DFT results

According to PBEsol, orthorhombic Ir5Cu2 (space group Immm) has an average volume per atom of 13.4 Å³/atom.
At the SevenNet-l3i5 (machine-learned potential) level, perovskite yttrium scandate shows an average volume per atom of 12.6 Å³/atom.
At the r2SCAN level, monoclinic CaMgLa4Se6 (space group P2/m) shows an average volume per atom of 26.9 Å³/atom.
At the BEEF-vdW level, cubic Zr6AgZn (space group Pm-3) shows an average volume per atom of 21.3 Å³/atom.
At the r2SCAN level, tetragonal Cu2AlBSe4 (space group I-4) shows an average volume per atom of 19.2 Å³/atom.
At the PBEsol level, tetragonal V2Co (space group I4/mcm) shows an average volume per atom of 12.2 Å³/atom.
According to PBEsol, trigonal AgAuCuSn (space group P3m1) has an average volume per atom of 19.2 Å³/atom.
At the MACE-MPA-0 (machine-learned potential) level, Ta4CoAl (space group P4/mcc) shows an average volume per atom of 16.7 Å³/atom.